formula, symmetry, system, functional, remark, formation energy with Fermi level at valence band top (charge +3) [eV]
ordered In₀.₅Al₀.₅P, #115, "W substituting for Al (WAl), growth conditions chosen to minimise the dopant's formation energy, chemical potentials of -0.09 eV (W) and -0.74 eV (Al) referenced to the elements", r2SCAN with HSE06 band edges, the defect may not keep this charge in a larger cell; not checked against measurements, 1.71